Simulation summary

## α-quartz SiO2 (P3221), C_{O}–B_{Si} pair, ground-state configuration in each charge state
HSE06 hybrid DFT results
remark: the supercell may bias an open shell's anisotropy; not checked against measurements
formation energy relative to the unstrained crystal at -1.5% hydrostatic volume strain, defect charge 0: -51 meV
formation energy relative to the unstrained crystal at +1.5% hydrostatic volume strain, defect charge 0: 64 meV
change in defect formation energy at -2% biaxial strain in the (001) plane for charge state 0: -297 meV
change in defect formation energy at +2% biaxial strain in the (001) plane for charge state 0: 387 meV
strain-induced shift in formation energy for the lowest-energy defect orientation, uniaxial stress along [100], -1% strain, q = 0: -150 meV
strain-induced shift in formation energy for the lowest-energy defect orientation, uniaxial stress along [100], +1% strain, q = 0: 38 meV

## InGaZnO4 (amorphous, low density, 5.24 g/cm³), O atom (bonded to 1 In, 1 Ga and 1 Zn; 3.78 Å from the defect) at interstitial H (charge +1; as a hydroxyl; nearest metals Zn at 2.7 Å, Zn at 2.7 Å, Zn at 2.7 Å, Zn at 3.5 Å and In at 3.8 Å)
HSE06 on r2SCAN geometries results
remark: such values missed their lab check; a learned potential made the glass
C_Q(¹⁷O): 4.92 MHz